Relaxed structures from a DFT study of these cases:
- an O vacancy with added NH near the interface of SiO2 on Si(001) (model 2)
- an O vacancy near the interface of SiO2 on Si(001) (model 2)

They can include metastable forms and reference structures, such as a clean host or a free molecule. Learned potentials proposed many of the starting structures, and made any amorphous part.

A periodic cell (H6O84Si167), relaxed in r2SCAN:
257
Lattice="12.1738 0 0 0 12.1738 0 0.0833 -0.0539 29.9199" pbc="T T T"
H 12.099 8.137 0.058
Si 9.066 6.93 0.244
Si 6.986 10.711 0.511
Si 4.038 5.199 0.681
O 7.837 7.905 0.68
Si 0.907 0.371 0.839
O 8.595 5.549 0.946
H 3.5 1.178 1.096
Si 10.047 2.992 1.127
O 3.758 6.741 1.079
Si 11.155 7.731 1.115
Si 4.882 1.711 1.209
O 2.01 11.383 1.177
Si 10.867 11.6 1.219
Si 0.007 4.094 1.256
Si 7.287 8.821 1.942
O 2.945 9.059 1.909
Si 6.117 0.008 2.206
Si 1.102 2.302 2.311
Si 8.705 4.564 2.252
Si 4.69 3.704 2.372
Si 3.493 7.607 2.437
Si 9.891 1.101 2.472
Si 12.025 6.049 2.506
Si 10.963 9.636 2.468
Si 2.481 10.523 2.484
Si 6.697 4.231 3.535
Si 5.556 7.958 3.503
Si 7.899 0.619 3.632
Si 9.002 9.158 3.626
Si 4.33 11.452 3.625
Si 2.925 2.952 3.696
Si 1.764 6.641 3.744
Si 10.236 5.428 3.847
Si 0.599 10.188 3.847
Si 11.61 1.765 3.878
Si 6.096 6.084 4.899
Si 3.649 1.113 4.99
Si 7.273 2.433 4.99
Si 4.91 9.666 5.023
Si 8.46 10.957 5.027
Si 2.362 4.787 5.065
Si 9.602 7.319 5.06
Si 0.016 12.069 5.146
Si 10.936 3.609 5.164
Si 1.184 8.396 5.192
Si 4.263 5.43 6.315
Si 1.865 0.515 6.432
Si 5.458 1.779 6.361
Si 9.076 2.987 6.431
Si 7.821 6.659 6.413
Si 3.075 9.05 6.415
Si 6.675 10.31 6.415
Si 10.303 11.497 6.418
Si 0.585 4.218 6.493
Si 11.466 7.844 6.451
Si 4.856 3.611 7.725
Si 3.648 7.218 7.749
Si 9.704 1.15 7.773
Si 1.222 2.351 7.783
Si 8.47 4.826 7.771
Si 12.111 6.037 7.825
Si 7.251 8.482 7.781
Si 10.909 9.684 7.797
Si 2.455 10.871 7.787
Si 6.062 12.133 7.753
Si 7.888 0.532 9.123
Si 11.555 1.73 9.126
Si 3.042 2.991 9.125
Si 6.662 4.195 9.135
Si 1.805 6.657 9.127
Si 5.433 7.857 9.135
Si 9.084 9.066 9.139
Si 0.598 10.278 9.127
Si 4.258 11.518 9.141
Si 10.29 5.408 9.163
Si 3.643 1.161 10.505
Si 7.261 2.337 10.482
Si 10.917 3.549 10.476
Si 2.412 4.822 10.472
Si 6.069 6.042 10.483
Si 9.703 7.259 10.505
Si 1.199 8.472 10.515
Si 4.83 9.685 10.496
Si 8.504 10.894 10.498
Si 12.177 12.086 10.512
Si 9.095 2.902 11.827
Si 0.572 4.197 11.807
Si 4.247 5.424 11.829
Si 6.664 10.293 11.825
Si 1.832 0.532 11.883
Si 5.458 1.741 11.887
Si 7.882 6.665 11.856
Si 11.527 7.872 11.869
Si 3.012 9.107 11.888
Si 10.352 11.454 11.87
Si 8.463 4.761 13.103
Si 9.723 1.082 13.221
Si 1.217 2.399 13.171
Si 4.866 3.607 13.201
Si 12.092 6.004 13.164
Si 3.648 7.25 13.18
Si 7.314 8.534 13.212
Si 6.022 12.046 13.242
Si 10.968 9.669 13.314
Si 2.416 10.902 13.328
Si 1.769 6.631 14.44
Si 11.578 1.774 14.513
Si 3.045 2.996 14.538
Si 6.71 4.199 14.548
Si 10.223 5.357 14.484
Si 5.494 7.888 14.527
Si 7.878 0.407 14.553
Si 9.114 9.094 14.67
Si 0.594 10.322 14.739
Si 4.258 11.437 14.724
Si 7.378 2.308 15.781
Si 2.48 4.881 15.823
Si 6.32 6.137 15.848
Si 3.676 1.212 15.936
Si 10.887 3.562 15.861
Si 9.362 7.065 15.854
Si 1.161 8.341 15.933
Si 12.158 0.091 16.041
Si 4.845 9.528 16.11
Si 8.512 10.899 16.133
O 7.837 6.611 16.449
Si 0.48 4.504 17.073
Si 4.179 5.98 17.092
Si 11.449 7.382 17.056
Si 5.568 1.917 17.163
Si 9.245 2.457 17.188
Si 10.118 0.149 17.284
Si 3.189 8.2 17.293
Si 1.878 0.728 17.354
O 12.13 5.976 17.544
Si 6.753 9.956 17.498
O 5.394 3.352 17.914
H 2.285 11.67 18.089
O 5.91 0.865 18.349
O 11.266 8.331 18.36
O 0.624 3.622 18.457
O 8.736 3.146 18.606
Si 4.354 4.296 18.721
Si 1.713 2.51 18.945
O 2.974 8.561 18.887
Si 6.149 11.597 19.026
O 3.1 3.34 19.137
O 8.82 7.905 19.332
Si 7.258 8.414 19.306
O 6.245 7.133 19.456
Si 10.613 11.7 19.494
Si 10.252 8.623 19.568
O 10.013 10.207 19.633
O 4.766 11.161 19.747
O 12.2 11.8 19.865
O 5.072 4.819 20.076
O 7.324 11.773 20.134
Si 8.745 3.286 20.225
O 1.193 1.936 20.38
Si 10.96 4.955 20.356
Si 2.954 8.233 20.476
H 7.044 9.218 20.532
O 9.833 0.354 20.649
Si 5.407 6.314 20.598
O 10.294 3.459 20.687
O 7.994 4.599 20.838
O 3.986 7.046 20.849
O 2.507 11.927 20.825
Si 1.036 0.401 20.892
O 7.955 2.053 20.893
O 1.443 7.869 20.933
O 10.971 8.186 20.932
Si 8.277 0.485 21.091
Si 3.84 11.06 21.057
O 3.43 9.527 21.304
O 11.702 5.264 21.774
Si 0.16 8.402 21.772
O 6.283 6.137 21.959
O 0.396 9.935 22.196
Si 7.323 4.926 22.289
O 4.684 11.553 22.331
O 0.483 0.309 22.417
H 8.079 0.087 22.485
O 6.572 3.61 22.844
O 12.085 7.555 23.111
Si 11.984 5.945 23.194
Si 0.104 11.132 23.243
O 8.414 5.34 23.424
O 5.161 1.559 23.629
O 10.715 11.124 23.649
O 1.246 5.451 23.686
Si 4.748 0.018 23.804
Si 6.178 2.699 24.11
O 10.87 5.578 24.286
O 3.299 12.12 24.502
Si 9.442 4.949 24.628
O 0.997 10.95 24.587
O 5.803 11.401 24.721
O 7.431 1.951 24.815
O 9.608 3.34 24.774
O 8.313 10.734 24.795
O 5.781 6.28 24.985
O 6.509 8.863 24.952
Si 9.818 11.267 24.989
O 3.325 5.26 25.06
O 5.456 3.665 25.18
Si 1.727 5.277 25.199
O 9.737 0.685 25.305
Si 6.857 10.39 25.38
Si 2.39 11.145 25.398
Si 8.906 2.062 25.476
Si 4.824 5.092 25.549
O 1.135 3.845 25.667
O 3.158 9.748 25.698
Si 6.078 7.611 25.87
O 9.014 5.582 26.051
O 1.233 6.523 26.136
O 10.499 10.29 26.083
O 4.725 7.937 26.674
O 0.43 1.496 26.871
O 2.894 2.298 26.926
Si 1.375 2.835 26.902
O 7.25 7.302 26.942
O 2.139 11.729 26.878
O 6.773 10.499 27.011
O 8.784 2.344 27.06
Si 3.639 9.041 27.088
O 4.786 5.194 27.164
H 3.648 2.731 27.342
Si 8.215 6.073 27.358
O 11.97 8.451 27.414
Si 1.06 7.393 27.502
Si 11.141 9.863 27.497
Si 0.914 0.179 27.713
O 2.374 8.311 27.78
O 7.325 4.816 27.879
O 12.052 11.133 27.932
O 5.435 2.924 28.115
O 4.389 10.067 28.115
O 5.532 0.279 28.226
O 0.961 3.683 28.199
Si 5.783 4.511 28.222
Si 5.817 10.84 28.306
O 9.278 0.179 28.459
Si 8.874 1.75 28.545
O 9.176 6.598 28.553
O 9.936 9.793 28.61
O 0.932 6.287 28.701
Si 5.861 1.648 29.038
O 1.29 0.705 29.2
O 7.452 1.812 29.308
Si 1.26 4.795 29.31
O 9.876 2.647 29.436
Si 9.36 11.075 29.5
O 2.849 4.669 29.704
O 5.46 5.112 29.676
